Sc2SeTe2 (R-3m) by HSE03 -> computed band gap 0.71 eV
Ta5Ge (P2/m) by HSE12s -> computed band gap 0.00 eV
BaSn3Te4 (Cmmm) by PBE0 -> computed band gap 1.13 eV
Ge2N2O (Cmc21) by GGA-PBEsol -> computed band gap 2.76 eV
ordered Ga0.5Al0.5P0.5Sb0.5 (R3m) by M06-SX -> computed band gap 0.94 eV
AsGa3P2 (I-4m2), (001) plane strained biaxially by -1% by HSE -> computed band gap 2.06 eV
AgVO3 (Cm) by HSE -> computed band gap 3.23 eV
In2AlPSb2 (Cm), at 4 GPa by r²SCAN0 -> computed band gap 2.18 eV
Cl3Cu (C2/m) by HISS -> computed band gap 1.90 eV
HgZnSe2 (I-42d) by r²SCAN50 -> computed band gap 3.39 eV
CTe2 (Pa-3) by rSCAN -> computed band gap 1.44 eV
TiPtSi (F-43m), at 4 GPa by r²SCAN -> computed band gap 1.12 eV
HgNa2S3SnTe (Cm) by HSE -> computed band gap 1.56 eV
γ-N5P3 (Imm2) by PBE0-1/3 -> computed band gap 5.66 eV [measured: N5P3 (amorphous): optical gap = 5.1 eV (film, approximate value)]
AsIRa2 (R-3m), -1% uniaxial deformation along [11-20] by HSE -> computed band gap 1.90 eV
Al2CuMo (Pmmm) by HSE -> computed band gap 0.00 eV
AsBeCs (P63/mmc) by GW (G₀W₀@PBE) -> computed band gap 1.21 eV
In3Al2P3N2 (R3m) by TASK -> computed band gap 0.00 eV
ordered Hg0.5Zn0.5Se0.75Te0.25 (C2) by vdW-DF -> computed band gap 0.00 eV
La2PtSi3 (Imm2) by TM -> computed band gap 0.00 eV
NTa (Cmcm) by HSE12 -> computed band gap 0.00 eV [measured: NTa (ε, hexagonal B35): band gap = 0 eV (a metal, no gap)]
Cd4Pb2Se3STe2 (C2) by HSE -> computed band gap 1.61 eV
InLuNb2O8 (Cm) by HSE -> computed band gap 4.93 eV
ErFe4Mn (F-43m) by PBEsol+DMFT (remark: 4f levels left out) -> computed band gap 0.00 eV
AlSiSe (R-3m) by HSE -> computed band gap 1.79 eV
Au2CuFrSe2 (C2/m), -1% uniaxial deformation along [010] by DSH -> computed band gap 3.02 eV
InN3Sc2 (P-3m1), pressure: 2 GPa by GLLB-SC -> computed band gap 2.61 eV
zinc-blende CdSe (F-43m) by HSE -> computed band gap 1.48 eV [measured: band gap = 1.7 eV (sphalerite, 300 K, direct)]
LaSc2Zn (P4mm) by HSE -> computed band gap 0.00 eV
MgS5Sr4 (I4/mmm) by WC -> computed band gap 2.25 eV
MgCd2S3 (P-3m1), +3% biaxial strain in the (0001) plane by RS-DDH -> computed band gap 1.88 eV
STe5Ti3 (P3m1), same cell size and shape as Zr3STe5 by HSE -> computed band gap 0.00 eV